Computed values

crystal	case	method	remark	⁶⁷Zn quadrupole coupling C_Q (eQV_zz/h) [MHz]	asymmetry parameter of the nuclear quadrupole interaction
a-InGaZnO₄ (cooling rate 270 K/ps)	Zn atom (with a share of the trapped electrons; neighbours O at 2.02, 2.04 and 2.19 Å; nearest metal Ga at 2.64 Å; 1.73 Å from the defect) at an O vacancy (charge 0; the missing O was bonded to 1 In, 2 Ga and 1 Zn; nearest metals Ga at 1.5 Å, Zn at 1.7 Å, Ga at 2.4 Å, In at 2.5 Å and In at 3.5 Å)	HSE06 on r²SCAN geometries	such values missed their lab check; a learned potential made the glass	19.5	0.52